With HSE06, we obtain for LiSbS₂ (#43) a calculated band gap of 1.04 eV.
Calculations on LiBiNb₂S₄ (#166) with r²SCAN+rVV10, from the optical spectrum yield a plasma frequency ωp of the free electrons of 4.02 eV.
Calculations on RbPt₂B (#123) with PBEsol yield a density of 8.79 g/cm^3 and an electronic density of states at the Fermi level N(EF) of 0.29 per eV per atom.
Calculations on KCu₄Se₃ (#123) with r2SCAN yield a smallest principal plasma frequency of 1.26 eV, a largest principal value of the plasma frequency tensor of 2.61 eV, an rms electron velocity at the Fermi level of 3.18 10⁵ m/s, a resistivity × mean free path (ρλ) of 32.2 10⁻¹⁶ Ω m², a ρλ along the best axis of 23.8 10⁻¹⁶ Ω m² and a resistivity × electron MFP, worst axis of 110.5 10⁻¹⁶ Ω m².
With r²SCAN+rVV10 with independent particles and r²SCAN+rVV10's gap, we obtain for AgInI2 (I4/mcm) an ion-clamped dielectric constant within the independent-particle approximation (IPA) of 7.29 and a polarization anisotropy of the absorption onset of 0.05 eV.
Calculations on Zr₆PtSb₂ (#189) with r2SCAN yield an E_form of -0.82 eV per atom.
With r²SCAN, averaged at 300 K, we obtain for YCuS2 (P3m1) an average effective mass of holes of 0.76 m_e.
With r2SCAN, we obtain for ScNiGa₃ (#221) an E_form of -0.19 eV per atom.